Crystal; Symmetry; Method; Mean wavenumber of the polar vibrational modes [cm⁻¹]
Gd3AlO6; Cmc2_1; derived from displacements and Berry phases for the dielectric response (r2SCAN); 225
SrLaFeSnO6; Pc; derived from displacements and Berry phases for the dielectric response (r2SCAN+U); 193
Mg4MnSe5; I-4; derived from displacements and Berry phases for the dielectric response (r2SCAN+rVV10); 261
Mg3NiO4; Pm-3m; derived from displacements and Berry phases for the dielectric response (r2SCAN+U); 403
Y2MnFeO6; P2_1/c; derived from displacements and Berry phases for the dielectric response (r2SCAN+U); 243
NiMnO2(OH); Cmc2_1; derived from displacements and Berry phases for the dielectric response (r2SCAN); 312
betaII-lithium iron silicate; -; derived from displacements and Berry phases for the dielectric response (r2SCAN+U); 337
ZnMnFe4O8; F-43m; derived from displacements and Berry phases for the dielectric response (r2SCAN+U); 325
B-type gadolinium pyrosilicate; -; derived from displacements and Berry phases for the dielectric response (r2SCAN); 110
NbV2O6; P1; derived from displacements and Berry phases for the dielectric response (r2SCAN+U); 329
Na6Ni3MnSb2O12; P2; derived from displacements and Berry phases for the dielectric response (r2SCAN+U); 308
Ca4FeAl5Si6O24(OH)2; Pm; derived from displacements and Berry phases for the dielectric response (r2SCAN+U); 118
Bi2MgMnO6; R3; derived from displacements and Berry phases for the dielectric response (r2SCAN+U); 118
NiWO4; P2/c; derived from displacements and Berry phases for the dielectric response (r2SCAN+U); 304
Bi2FeGaO6; R3; derived from displacements and Berry phases for the dielectric response (r2SCAN+U); 137
Gd2InSbO7; Imma; derived from displacements and Berry phases for the dielectric response (r2SCAN); 127
brownmillerite tetracalcium aluminoferrite; -; derived from displacements and Berry phases for the dielectric response (r2SCAN+U); 199
Gd3YO6; Ia-3; derived from displacements and Berry phases for the dielectric response (r2SCAN); 293
Ti2VO5; C2/c; derived from displacements and Berry phases for the dielectric response (r2SCAN+U); 238